Simulation summary

Task: estimate the r2SCAN with a full core hole result for an O atom (neighbours Ga at 1.89 Å (which has 4 O), Ga at 1.89 Å (4 O), Zn at 2.09 Å (5 O), Zn at 2.16 Å (4 O)) in amorphous Ga-Zn oxide (Ga:Zn = 1:1) (defect-free, quenched sample 5, 1 eV broadening, energy scale calibrated to ZnO's measured peak) (remark: not checked against measurements; a learned potential made the glass).
Answer: peak cross-section of the O K-edge absorption (1st of 2 peaks) 1.61 Mb and peak cross-section of the O K-edge absorption (2nd of 2 peaks) 0.45 Mb

Q: What does LAK with a full core hole on r2SCAN geometries give for the mean spectrum of 8 random O atoms in a-InZnO (In:Zn = 1:5) (defect-free, quenched sample 1, 1 eV broadening, energy scale calibrated to ZnO's measured peak) (remark: not checked against measurements; a learned potential made the glass)?
A: The peak cross-section of the O K-edge absorption (the only peak) is 0.94 Mb.

Task: estimate the r2SCAN with half a core hole result for an O atom (neighbours Ga at 1.91 Å (which has 4 O), Ga at 2.00 Å (5 O), In at 2.18 Å (5 O), In at 2.33 Å (6 O)) in a-InGaO (In:Ga = 1:5) (defect-free, quenched sample 5, 1 eV broadening, energy scale calibrated to ZnO's measured peak) (remark: not checked against measurements; a learned potential made the glass).
Answer: peak cross-section of the O K-edge absorption (1st of 4 peaks) 1.03 Mb, peak cross-section of the O K-edge absorption (2nd of 4 peaks) 1.35 Mb, peak cross-section of the O K-edge absorption (3rd of 4 peaks) 1.19 Mb and peak cross-section of the O K-edge absorption (4th of 4 peaks) 0.47 Mb

Q: What does r2SCAN with a full core hole give for an O atom (neighbours Zn at 2.07 Å (which has 4 O), In at 2.14 Å (6 O), In at 2.18 Å (5 O), In at 2.25 Å (5 O)) in a-InZnO (In:Zn = 2:1) (defect-free, quenched sample 3, 1 eV broadening, energy scale calibrated to ZnO's measured peak) (remark: not checked against measurements; a learned potential made the glass)?
A: The peak cross-section of the O K-edge absorption (1st of 3 peaks) is 1.23 Mb, the peak cross-section of the O K-edge absorption (2nd of 3 peaks) is 0.59 Mb and the peak cross-section of the O K-edge absorption (3rd of 3 peaks) is 0.49 Mb.

Task: estimate the LAK with a full core hole on r2SCAN geometries result for an O atom (of a hydroxyl; neighbours In at 2.16 Å (which has 6 O), In at 2.20 Å (5 O), Ga at 2.26 Å (6 O); H at 0.989 Å; 0.99 Å from the defect) at interstitial H (charge +1; as a hydroxyl; nearest metals Ga at 2.3 Å, In at 2.5 Å, In at 2.5 Å, Ga at 2.7 Å and Ga at 2.9 Å) in a-InGaO (In:Ga = 1:2) (1 eV broadening, energy scale calibrated to ZnO's measured peak) (remark: not checked against measurements; a learned potential made the glass).
Answer: peak cross-section of the O K-edge absorption (1st of 2 peaks) 1.33 Mb and peak cross-section of the O K-edge absorption (2nd of 2 peaks) 1.09 Mb

Task: estimate the r2SCAN with half a core hole result for an O atom (neighbours Ga at 1.85 Å (which has 4 O), Ga at 1.88 Å (4 O), Ga at 1.89 Å (4 O)) in amorphous InGaZnO4 (cooled at 3 K/ps) (defect-free, quenched sample 5, 1 eV broadening, energy scale calibrated to ZnO's measured peak) (remark: not checked against measurements; a learned potential made the glass).
Answer: peak cross-section of the O K-edge absorption (the only peak) 1.33 Mb

Q: What does r2SCAN with half a core hole give for an O atom (of a hydroxyl; neighbours In at 2.14 Å (which has 5 O), In at 2.28 Å (5 O), In at 2.34 Å (6 O); H at 1.027 Å; 1.03 Å from the defect) at interstitial H (charge +1; as a hydroxyl; nearest metals In at 2.6 Å, In at 2.7 Å, In at 2.7 Å, In at 2.9 Å and In at 2.9 Å) in amorphous In2O3 (1 eV broadening, energy scale calibrated to ZnO's measured peak) (remark: not checked against measurements; a learned potential made the glass)?
A: The peak cross-section of the O K-edge absorption (1st of 2 peaks) is 0.69 Mb and the peak cross-section of the O K-edge absorption (2nd of 2 peaks) is 1.50 Mb.

Task: estimate the LAK with a full core hole on r2SCAN geometries result for an O atom (neighbours Ga at 1.92 Å (which has 5 O), In at 2.08 Å (5 O), In at 2.10 Å (5 O)) in a-InGaO (In:Ga = 1:1) (defect-free, quenched sample 6, 1 eV broadening, energy scale calibrated to ZnO's measured peak) (remark: not checked against measurements; a learned potential made the glass).
Answer: peak cross-section of the O K-edge absorption (1st of 3 peaks) 0.85 Mb, peak cross-section of the O K-edge absorption (2nd of 3 peaks) 0.94 Mb and peak cross-section of the O K-edge absorption (3rd of 3 peaks) 0.46 Mb

Task: estimate the r2SCAN with a full core hole result for an O atom (neighbours Ga at 1.86 Å (which has 4 O), In at 2.05 Å (5 O), Ga at 2.23 Å (5 O)) in amorphous multicomponent oxide with In, Ga and Zn cations in a mole ratio of 2:3:1 (defect-free, quenched sample 6, 1 eV broadening, energy scale calibrated to ZnO's measured peak) (remark: not checked against measurements; a learned potential made the glass).
Answer: peak cross-section of the O K-edge absorption (1st of 3 peaks) 1.07 Mb, peak cross-section of the O K-edge absorption (2nd of 3 peaks) 0.85 Mb and peak cross-section of the O K-edge absorption (3rd of 3 peaks) 0.37 Mb

Q: What does LAK with a full core hole on r2SCAN geometries give for an O atom (neighbours Ga at 1.77 Å (which has 4 O), Ga at 1.79 Å (4 O); 2.09 Å from the defect) at an O vacancy (charge +2; the missing O was bonded to 3 Ga; nearest metals Ga at 1.6 Å, Ga at 2.2 Å, Ga at 2.6 Å, Ga at 3.3 Å and Ga at 3.4 Å) in a-GaZnO (Ga:Zn = 5:1) (1 eV broadening, energy scale calibrated to ZnO's measured peak) (remark: not checked against measurements; a learned potential made the glass; includes a lasting rearrangement of the glass)?
A: The peak cross-section of the O K-edge absorption (the only peak) is 1.19 Mb.

Task: estimate the r2SCAN with a full core hole result for an O atom (neighbours Ga at 1.85 Å (which has 4 O), Zn at 1.99 Å (4 O), In at 2.10 Å (5 O); 2.66 Å from the defect) at an O vacancy (charge 0; the missing O was bonded to 1 In, 1 Ga and 2 Zn; nearest metals Ga at 1.5 Å, Zn at 1.5 Å, Zn at 2.3 Å, In at 2.7 Å and Ga at 3.4 Å) in amorphous multicomponent oxide with In, Ga and Zn cations in a mole ratio of 1:3:2 (1 eV broadening, energy scale calibrated to ZnO's measured peak) (remark: not checked against measurements; a learned potential made the glass).
Answer: peak cross-section of the O K-edge absorption (1st of 3 peaks) 1.14 Mb, peak cross-section of the O K-edge absorption (2nd of 3 peaks) 0.83 Mb and peak cross-section of the O K-edge absorption (3rd of 3 peaks) 0.78 Mb

Task: estimate the LAK with a full core hole on r2SCAN geometries result for an O atom (neighbours In at 2.16 Å (which has 5 O), In at 2.17 Å (6 O), In at 2.28 Å (4 O), In at 2.59 Å (5 O); 3.4 Å from the defect) at an O vacancy (charge 0; the missing O was bonded to 2 In and 2 Ga; nearest metals In at 2.1 Å, In at 2.1 Å, Ga at 2.1 Å, Ga at 2.4 Å and In at 3.5 Å) in amorphous multicomponent oxide with In, Ga and Zn cations in a mole ratio of 3:2:1 (1 eV broadening, energy scale calibrated to ZnO's measured peak) (remark: not checked against measurements; a learned potential made the glass).
Answer: peak cross-section of the O K-edge absorption (1st of 3 peaks) 0.68 Mb, peak cross-section of the O K-edge absorption (2nd of 3 peaks) 0.92 Mb and peak cross-section of the O K-edge absorption (3rd of 3 peaks) 0.34 Mb